First-principles data

At the GGA-PBEsol level, Ga₂O₄Sn (Ama2) shows an electron mass in the lightest direction of 0.81 mₑ, an electron mass in the heaviest direction of 1.35 mₑ, a density-of-states mass of the electrons of 1.43 mₑ, an electrons' distance to the next band at their edge of 0.59 eV, an electrons' least distance to the next band, among the states near their edge of 0.34 eV and a hole mass in the lightest direction of 1.59 mₑ.
At the r²SCAN level, KCuSn4Te5 (I-4) shows an electron mass in the lightest direction of 0.13 mₑ, an electron mass in the heaviest direction of 0.65 mₑ, a density-of-states mass of the electrons of 1.67 mₑ, an electrons' distance to the next band at their edge of 0.20 eV, an electrons' least distance to the next band, among the states near their edge of 0.03 eV and a hole mass in the lightest direction of 0.15 mₑ.
According to r²SCAN+rVV10, Ga₂GeSe₂ (P3m1) has an electron mass in the lightest direction of 0.12 mₑ, an electron mass in the heaviest direction of 0.13 mₑ, a density-of-states mass of the electrons of 0.12 mₑ, an electrons' distance to the next band at their edge of 0.77 eV, an electrons' least distance to the next band, among the states near their edge of 0.63 eV and a hole mass in the lightest direction of 0.28 mₑ.
According to GGA-PBE, Rb₂SnTe₅ (I4/mcm) has an electron mass in the lightest direction of 0.402 mₑ, an electron mass in the heaviest direction of 0.516 mₑ, a density-of-states mass of the electrons of 0.525 mₑ, an electrons' distance to the next band at their edge of 0.27 eV, a hole mass in the lightest direction of 2.781 mₑ and a hole mass in the heaviest direction of 3.052 mₑ.
According to r²SCAN+rVV10, Ga₂MgTe₄ (I4̄) has an electron mass in the lightest direction of 0.39 mₑ, an electron mass in the heaviest direction of 0.48 mₑ, a density-of-states mass of the electrons of 0.50 mₑ, an electrons' distance to the next band at their edge of 0.03 eV, an electrons' least distance to the next band, among the states near their edge of 0.01 eV and a hole mass in the lightest direction of 0.80 mₑ.
According to r²SCAN+rVV10, As₂Ba₂CuLi (P6̄m2) has an electron mass in the lightest direction of 1.09 mₑ, an electron mass in the heaviest direction of 6.66 mₑ, a density-of-states mass of the electrons of 3.14 mₑ, an electrons' distance to the next band at their edge of 0.10 eV, an electrons' least distance to the next band, among the states near their edge of 0.10 eV and a hole mass in the lightest direction of 0.24 mₑ.
According to GGA-PBE, AlAsO₄ (I4₁md) has an electron mass in the lightest direction of 0.29 mₑ, an electron mass in the heaviest direction of 0.31 mₑ, a density-of-states mass of the electrons of 0.29 mₑ, an electrons' distance to the next band at their edge of 2.74 eV, an electrons' least distance to the next band, among the states near their edge of 2.66 eV and a hole mass in the lightest direction of 1.27 mₑ.
At the r²SCAN level, half-Heusler ScAuSn (F-43m) shows an electron mass in the lightest direction of 0.54 mₑ, an electron mass in the heaviest direction of 0.54 mₑ, a density-of-states mass of the electrons of 1.549 mₑ, an electrons' distance to the next band at their edge of 1.20 eV, a hole mass in the lightest direction of 0.498 mₑ and a hole mass in the heaviest direction of 0.498 mₑ.
According to r²SCAN, CaPbSr (Pnma) has an electron mass in the lightest direction of 0.11 mₑ, an electron mass in the heaviest direction of 0.84 mₑ, a density-of-states mass of the electrons of 0.42 mₑ, an electrons' distance to the next band at their edge of 0.28 eV, an electrons' least distance to the next band, among the states near their edge of 0.23 eV and a hole mass in the lightest direction of 0.17 mₑ.
According to r²SCAN, AsCd₃ClSe (Cm) has an electron mass in the lightest direction of 0.09 mₑ, an electron mass in the heaviest direction of 0.15 mₑ, a density-of-states mass of the electrons of 0.11 mₑ, an electrons' distance to the next band at their edge of 2.76 eV, an electrons' least distance to the next band, among the states near their edge of 2.63 eV and a distance from the electrons' edge to the other spin's of 0.00 eV.
According to r²SCAN+U, Cs2NiVI6 (Fm-3m) has an electron mass in the lightest direction of 1.31 mₑ, an electron mass in the heaviest direction of 1.31 mₑ, a density-of-states mass of the electrons of 1.55 mₑ, an electrons' distance to the next band at their edge of 0.31 eV, an electrons' least distance to the next band, among the states near their edge of 0.21 eV and a distance from the electrons' edge to the other spin's of 0.76 eV.
According to r²SCAN, O₃TiTl₂ (Cmcm) has an electron mass in the lightest direction of 0.26 mₑ, an electron mass in the heaviest direction of 0.68 mₑ, a density-of-states mass of the electrons of 0.43 mₑ, an electrons' distance to the next band at their edge of 1.27 eV, an electrons' least distance to the next band, among the states near their edge of 1.18 eV and a hole mass in the lightest direction of 0.88 mₑ.
At the r²SCAN level, ordered BSe₀.₅S₀.₅ (P6₃mc) shows an electron mass in the lightest direction of 0.34 mₑ, an electron mass in the heaviest direction of 1.69 mₑ, a density-of-states mass of the electrons of 3.31 mₑ, an electrons' distance to the next band at their edge of 0.32 eV, an electrons' least distance to the next band, among the states near their edge of 0.00 eV and a hole mass in the lightest direction of 0.31 mₑ.
According to r²SCAN, Be₂N₂Sr (I4/mcm) has an electron mass in the lightest direction of 0.24 mₑ, an electron mass in the heaviest direction of 0.69 mₑ, a density-of-states mass of the electrons of 0.48 mₑ, an electrons' distance to the next band at their edge of 1.33 eV, an electrons' least distance to the next band, among the states near their edge of 1.13 eV and a hole mass in the lightest direction of 1.70 mₑ.
At the a calculation of effective masses (r²SCAN on HSE06+D3's structure, without spin-orbit coupling) level, ZrSe3 (P21/m) shows an electron mass in the lightest direction of 0.12 mₑ, an electron mass in the heaviest direction of 6.60 mₑ, a density-of-states mass of the electrons of 1.37 mₑ, an electrons' distance to the next band at their edge of 0.45 eV, an electrons' least distance to the next band, among the states near their edge of 0.23 eV and a mean hole mass of 0.51 mₑ.
At the r²SCAN level, Li₂MgSb₂Zn (I4̄2d) shows an electron mass in the lightest direction of 0.32 mₑ, an electron mass in the heaviest direction of 0.38 mₑ, a density-of-states mass of the electrons of 0.53 mₑ, an electrons' distance to the next band at their edge of 0.37 eV, an electrons' least distance to the next band, among the states near their edge of 0.00 eV and a hole mass in the lightest direction of 0.37 mₑ.
At the r²SCAN level, LiBaH3 (Pm-3m) shows an electron mass in the lightest direction of 0.43 mₑ, an electron mass in the heaviest direction of 0.43 mₑ, a density-of-states mass of the electrons of 0.88 mₑ, an electrons' distance to the next band at their edge of 2.33 eV, an electrons' least distance to the next band, among the states near their edge of 2.13 eV and a hole mass in the lightest direction of 0.42 mₑ.
According to r²SCAN, ordered WSe₁.₅S₀.₅ (P6̄m2) has an electron mass in the lightest direction of 0.57 mₑ, an electron mass in the heaviest direction of 13.56 mₑ, a density-of-states mass of the electrons of 2.59 mₑ, an electrons' distance to the next band at their edge of 0.42 eV, an electrons' least distance to the next band, among the states near their edge of 0.33 eV and a hole mass in the lightest direction of 0.51 mₑ.
According to r²SCAN, Pd2SBr2 (I41/amd) has an electron mass in the lightest direction of 0.711 mₑ, an electron mass in the heaviest direction of 1.592 mₑ, a density-of-states mass of the electrons of 3.097 mₑ, an electrons' distance to the next band at their edge of 0.90 eV, a hole mass in the lightest direction of 0.639 mₑ and a hole mass in the heaviest direction of 2.152 mₑ.
At the r²SCAN+rVV10 level, ClSSb (Pnma) shows an electron mass in the lightest direction of 0.30 mₑ, an electron mass in the heaviest direction of 1.71 mₑ, a density-of-states mass of the electrons of 1.30 mₑ, an electrons' distance to the next band at their edge of 0.32 eV, an electrons' least distance to the next band, among the states near their edge of 0.18 eV and a hole mass in the lightest direction of 0.55 mₑ.
According to r²SCAN, CaSnSr (Pnma) has an electron mass in the lightest direction of 0.12 mₑ, an electron mass in the heaviest direction of 0.81 mₑ, a density-of-states mass of the electrons of 0.39 mₑ, an electrons' distance to the next band at their edge of 0.76 eV, an electrons' least distance to the next band, among the states near their edge of 0.61 eV and a hole mass in the lightest direction of 0.24 mₑ.
At the r²SCAN+rVV10 level, cubic Na₃SbSe₄ (I4̄3m) shows an electron mass in the lightest direction of 0.59 mₑ, an electron mass in the heaviest direction of 0.59 mₑ, a density-of-states mass of the electrons of 0.56 mₑ, an electrons' distance to the next band at their edge of 2.17 eV, an electrons' least distance to the next band, among the states near their edge of 2.06 eV and a hole mass in the lightest direction of 1.22 mₑ.
According to r²SCAN+rVV10, BrIPd (Pc) has an electron mass in the lightest direction of 0.37 mₑ, an electron mass in the heaviest direction of 0.78 mₑ, a density-of-states mass of the electrons of 0.79 mₑ, an electrons' distance to the next band at their edge of 0.52 eV, an electrons' least distance to the next band, among the states near their edge of 0.16 eV and a hole mass in the lightest direction of 0.77 mₑ.
At the r²SCAN level, InTe (Cmc2₁) shows an electron mass in the lightest direction of 0.29 mₑ, an electron mass in the heaviest direction of 0.33 mₑ, a density-of-states mass of the electrons of 0.30 mₑ, an electrons' distance to the next band at their edge of 0.84 eV, an electrons' least distance to the next band, among the states near their edge of 0.68 eV and a hole mass in the lightest direction of 0.27 mₑ. Experiment gives InTe (tetragonal, I4/mcm) an electron mass of 0.09 m_e and a hole mass of 0.26 m_e.
At the r²SCAN level, H₄Mg₂Ni (P4̄2₁c) shows an electron mass in the lightest direction of 0.45 mₑ, an electron mass in the heaviest direction of 0.94 mₑ, a density-of-states mass of the electrons of 1.17 mₑ, an electrons' distance to the next band at their edge of 0.00 eV, an electrons' least distance to the next band, among the states near their edge of 0.00 eV and a distance from the electrons' edge to the other spin's of 0.00 eV.
According to a calculation of effective masses (r²SCAN on HSE06's structure, without spin-orbit coupling), AuMn₂NaP₂ (I4mm) has an electron mass in the lightest direction of 0.65 mₑ, an electron mass in the heaviest direction of 13.86 mₑ, a density-of-states mass of the electrons of 2.40 mₑ, an electrons' distance to the next band at their edge of 1.13 eV, an electrons' least distance to the next band, among the states near their edge of 0.32 eV and a mean hole mass of 0.44 mₑ.
According to r²SCAN, AsCd₄ClSe₂ (Pmn2₁) has an electron mass in the lightest direction of 0.12 mₑ, an electron mass in the heaviest direction of 0.13 mₑ, a density-of-states mass of the electrons of 0.12 mₑ, an electrons' distance to the next band at their edge of 1.50 eV, an electrons' least distance to the next band, among the states near their edge of 1.40 eV and a distance from the electrons' edge to the other spin's of 0.00 eV.
According to r²SCAN+rVV10, Hg3Br2 (C2/m) has an electron mass in the lightest direction of 0.18 mₑ, an electron mass in the heaviest direction of 4.91 mₑ, a density-of-states mass of the electrons of 1.95 mₑ, an electrons' distance to the next band at their edge of 1.25 eV, an electrons' least distance to the next band, among the states near their edge of 0.74 eV and a hole mass in the lightest direction of 0.98 mₑ.
According to r²SCAN, NbOBr2 (C2) has an electron mass in the lightest direction of 0.46 mₑ, an electron mass in the heaviest direction of 9.98 mₑ, a density-of-states mass of the electrons of 1.63 mₑ, an electrons' distance to the next band at their edge of 0.61 eV, an electrons' least distance to the next band, among the states near their edge of 0.28 eV and a hole mass in the lightest direction of 5.95 mₑ.
At the r²SCAN level, CuS₂Sc (P3m1) shows an electron mass in the lightest direction of 0.805 mₑ, an electron mass in the heaviest direction of 1.002 mₑ, a density-of-states mass of the electrons of 2.227 mₑ, an electrons' distance to the next band at their edge of 1.68 eV, a hole mass in the lightest direction of 0.778 mₑ and a hole mass in the heaviest direction of 0.885 mₑ.
According to r²SCAN, As₄Ba₄CdHg (Cm) has an electron mass in the lightest direction of 0.13 mₑ, an electron mass in the heaviest direction of 0.24 mₑ, a density-of-states mass of the electrons of 0.17 mₑ, an electrons' distance to the next band at their edge of 1.13 eV, an electrons' least distance to the next band, among the states near their edge of 1.01 eV and a hole mass in the lightest direction of 0.22 mₑ.
At the r²SCAN+rVV10 level, I₂NbO (C2) shows an electron mass in the lightest direction of 0.47 mₑ, an electron mass in the heaviest direction of 11.64 mₑ, a density-of-states mass of the electrons of 2.07 mₑ, an electrons' distance to the next band at their edge of 0.53 eV, an electrons' least distance to the next band, among the states near their edge of 0.24 eV and a hole mass in the lightest direction of 1.16 mₑ.